When Pd9AgBi2 (P4/mmm) (at 6 GPa) is calculated with r²SCAN, the volume strain ε$_{V}$ is -3.617 %. When MgMnSe2 (P-4m2) (at 6 GPa) is calculated with GGA-PBEsol, the volume strain ε$_{V}$ is -9.059 %. When Y2W (I4/mmm) (at 4 GPa) is calculated with r²SCAN, the volume strain ε$_{V}$ is -6.508 %. We ran r²SCAN on Ge$_{2}$Pt$_{2}$Zn (P$\bar{3}$m1) (2 GPa) and found that its volume strain ε$_{V}$ is -1.391 %.